Simulation summary

compound; space group; case; observed; functional; calculated bandgap energy [eV]
rock salt BrLi; Fm-3m; single point on the r2SCAN geometry; band gap = 7.6 eV (rock salt, mostly low-temperature values); LC-ωPBE; 11.3